{"formula": "diamond cubic Si", "sg": "Fd-3m", "case": "Al on Si's site next to Al on Si's site, charge -1, spin 1/2, about D3d symmetry, nucleus: Si with 3 Si at 2.34 to 2.35 Å and 1 Al at 2.40 Å, 2.4 Å from the atom with the most spin, mean of 6 alike", "xc": "hybrid DFT (HSE06)", "remark": "the isotropic part lacks core polarization", "weakest principal silicon-29 hyperfine coupling [MHz]": -6.13, "²⁹Si hyperfine parameter A_2 (principal values ordered by magnitude) [MHz]": -6.83, "largest-magnitude principal component of A(²⁹Si) [MHz]": -14.8}